DFT results

Within RPBE, Sn6/Pt(111) (unreacted adsorbed state) (remark: the same calculation in r2SCAN+rVV10 missed its lab check; a larger cell may hold a lower, longer shape) is found to have an energy change on going from the flat-lying to the heaped or upright form of 1.51 eV. Within PBEsol, a cluster of 4 platinum atoms on the otherwise adsorbate-free (110) face of rutile TiO2 (unreacted adsorbed state) (remark: the same calculation in r2SCAN+rVV10 missed its lab check; depends on the slab's thickness) is found to have an energy change on going from the flat-lying to the heaped or upright form of 0.11 eV. Within r2SCAN+rVV10, Pd_4 adsorbed on TMS-functionalized α-cristobalite SiO2(101) (2.4 O-TMS and 2.4 OH groups per nm²) (unreacted adsorbed state) (remark: this method missed its lab check; may include a change of the surface itself; an atom lies within the surface; the flat form isn't level) is found to have an energy change on going from the flat-lying to the heaped or upright form of -0.35 eV. a 5-atom Pt cluster on monolayer MoSe2 (unreacted with the surface) was studied in rev-vdW-DF2 (remark: the same calculation in r2SCAN+rVV10 missed its lab check; the program warned about an electronic state; the flat form may be barely stable, or a saddle), where its energy change on going from the flat-lying to the heaped or upright form equals -1.18 eV. Within PBEsol, Sn_4/GaAs(110) (clean surface) (unreacted adsorbed state) (remark: the same calculation in r2SCAN+rVV10 missed its lab check; the flat form isn't level) is found to have an energy change on going from the flat-lying to the heaped or upright form of 0.04 eV. Within PBEsol, Zn_2 on bare wz-ZnO(10-10) (unreacted adsorbed state) (remark: the same calculation in r2SCAN+rVV10 missed its lab check) is found to have an energy change on going from the flat-lying to the heaped or upright form of 0.40 eV. Within PBEsol, Zn_4/F-TiN(111) (full F layer on the next N sites) (unreacted adsorbed state) (remark: the same calculation in r2SCAN+rVV10 missed its lab check; an idealized termination) is found to have an energy change on going from the flat-lying to the heaped or upright form of -0.70 eV. a 4-atom Bi cluster on bare CoSi2(111), ending in a Si-Co-Si trilayer (unreacted adsorbed state) was studied in RPBE (remark: the same calculation in r2SCAN+rVV10 missed its lab check; a larger cell may hold a lower, longer shape), where its energy change on going from the flat-lying to the heaped or upright form equals 0.94 eV. a 4-atom Ir cluster on bare monoclinic ZrO2(-111) (unreacted with the surface) was studied in PBEsol (remark: the same calculation in r2SCAN+rVV10 missed its lab check), where its energy change on going from the flat-lying to the heaped or upright form equals -0.64 eV. Within rev-vdW-DF2, a 2-atom Al cluster on β-Si3N4(10-10) with 4.5 NH2 and 4.5 NH per nm² (unreacted adsorbed state) (remark: the same calculation in r2SCAN+rVV10 missed its lab check; may include a change of the surface itself; an atom lies within the surface) is found to have an energy change on going from the flat-lying to the heaped or upright form of 0.21 eV. a 6-atom W cluster on bare IrO2(110) (unreacted with the surface) was studied in RPBE (remark: the same calculation in r2SCAN+rVV10 missed its lab check; may include a change of the surface itself; a larger cell may hold a lower, longer shape; rests on an intact structure that is metastable against reacting with the surface; the thin slab distorts), where its energy change on going from the flat-lying to the heaped or upright form equals -0.74 eV. a cluster of 2 Au atoms on W(110) precovered with 0.5 ML of O at threefold sites in a (2×1) pattern (unreacted adsorbed state) was studied in RPBE (remark: the same calculation in r2SCAN+rVV10 missed its lab check), where its energy change on going from the flat-lying to the heaped or upright form equals 0.82 eV. Within rev-vdW-DF2, a supported Mg_3 cluster on hydroxylated α-Al2O3(0001) at a bridging-OH density of 15.3 nm⁻² (unreacted adsorbed state) (remark: the same calculation in r2SCAN+rVV10 missed its lab check; may include a change of the surface itself; the flat form isn't level) is found to have an energy change on going from the flat-lying to the heaped or upright form of -0.48 eV. monolayer MoTe2 with an adsorbed Nb_3 cluster (unreacted adsorbed state) was studied in r2SCAN+rVV10 (remark: this method missed its lab check; the heaped form may be barely stable, or a saddle), where its energy change on going from the flat-lying to the heaped or upright form equals 0.90 eV. Within r2SCAN+rVV10, a cluster of 5 Bi atoms on Mo(110) precovered with 0.5 ML of O at threefold sites in a (2×1) pattern (unreacted adsorbed state) (remark: this method missed its lab check; a larger cell may hold a lower, longer shape; rests on an intact structure that is metastable against reacting with the surface; the flat form isn't level) is found to have an energy change on going from the flat-lying to the heaped or upright form of 0.14 eV. a 5-atom Co cluster on clean h-La2O3(0001) (unreacted adsorbed state) was studied in rev-vdW-DF2 (remark: the same calculation in r2SCAN+rVV10 missed its lab check), where its energy change on going from the flat-lying to the heaped or upright form equals -0.50 eV. Within r2SCAN+rVV10, a cluster of 6 Mg atoms on Ru(0001) precovered with 0.25 ML of O at hcp sites in a (2×2) pattern (unreacted adsorbed state) (remark: this method missed its lab check; a larger cell may hold a lower, longer shape; rests on an intact structure that is metastable against reacting with the surface; the slab's magnetism may be an artefact) is found to have an energy change on going from the flat-lying to the heaped or upright form of 1.82 eV. Within PBEsol, a 6-atom Bi cluster on hydroxylated monoclinic HfO2(-111), with 2.3 terminal OH and 2.3 bridging OH per nm² (unreacted with the surface) (remark: the same calculation in r2SCAN+rVV10 missed its lab check) is found to have an energy change on going from the flat-lying to the heaped or upright form of -1.73 eV. Pd_5/ZrN(100) (clean surface) (unreacted adsorbed state) was studied in PBEsol (remark: the same calculation in r2SCAN+rVV10 missed its lab check), where its energy change on going from the flat-lying to the heaped or upright form equals -0.93 eV. a 3-atom Sb cluster adsorbed on H-passivated Si(100)-2×1, one H bonded to every dimer atom (unreacted adsorbed state) was studied in r2SCAN+rVV10 (remark: this method missed its lab check; rests on an intact structure that is metastable against reacting with the surface; the flat form isn't level), where its energy change on going from the flat-lying to the heaped or upright form equals -0.06 eV. Zn5/Ag(111) (unreacted adsorbed state) was studied in r2SCAN+rVV10 (remark: this method missed its lab check), where its energy change on going from the flat-lying to the heaped or upright form equals 0.17 eV. a 6-atom Ni cluster on bare GaN(10-10) (unreacted with the surface) was studied in r2SCAN+rVV10 (remark: this method missed its lab check; the flat form isn't level), where its energy change on going from the flat-lying to the heaped or upright form equals 0.42 eV. Within RPBE, Re5/Co(0001) (unreacted adsorbed state) (remark: the same calculation in r2SCAN+rVV10 missed its lab check) is found to have an energy change on going from the flat-lying to the heaped or upright form of 0.01 eV. Within r2SCAN+rVV10, a 6-atom Fe cluster on bare RuO2(110) (unreacted with the surface) (remark: this method missed its lab check; rests on an intact structure that is metastable against reacting with the surface; the slab's magnetism may be an artefact) is found to have an energy change on going from the flat-lying to the heaped or upright form of 0.87 eV.